First-principles data

Calculations on Pd diffusion along the Σ11 (113)[1-10] symmetric tilt grain boundary in fcc Ir with RPBE (remark: the same calculation in r2SCAN missed its lab check) yield a migration barrier of the pair of substitutional Pd and a vacancy on Ir sites (along [1-10]) of 1.35 eV and a migration barrier of the pair of substitutional Pd and a vacancy on Ir sites (along [33-2]) of 2.32 eV.